First-principles data

## clean TiN(100) surface, reaction [C4H9S]* + RuCpEt(CO)2 → [C4H9S]Ru(C5H5)Et(CO)* + CO (RuCpEt(CO)2 = dicarbonyl(cyclopentadienyl)(ethyl)ruthenium) at a full inhibitor layer of butanethiol (bound by BuSH → C4H9S* + ½ H2; 5.6 per nm²), 1.78 nm² cell, gas at 10 Pa
transition-state theory on optB88-vdW//r²SCAN+rVV10 results
remark: not checked against measurements; from a constrained structure, not a true saddle; the reference layer relaxed to a lower form; with estimated vibrations
log10 of the reactive sticking probability at 250 °C: -53.7